Compound, Symmetry, System, Theory, Remark, Result
(11-20)-oriented LiN3 surface, R-3m, 4.9 Å thin film, sX-LDA, -, "computed direct gap Eg,dir 4.578 eV"
(11-20)-oriented KRhF6 surface, R-3m, 7.5 Å thin film, HSE06 hybrid DFT, doubtful: this k-mesh is coarse for a metal, ionisation energy 9.77 eV
LiCu2SbS4, Pc, -, GGA-PBEsol, -, mean bond length at the Cu site for 4-fold coordination 2.270 Å; mean bond length at the Li site for 4-fold coordination 2.404 Å
Co3IrGa4, Pmmm, -, r2SCAN meta-GGA, -, computed band-gap energy 0.00 eV